Formula	Case	Method	Remark	C_Q(⁶⁷Zn) [MHz]
InGaZnO4 (amorphous, quench rate = 3 K/ps)	Zn atom (bonded to 4 O at 1.88 to 2.23 Å), undefected host, quenched structure no. 8	HSE06 on r2SCAN geometries	such values missed their lab check; a learned potential made the glass	31.4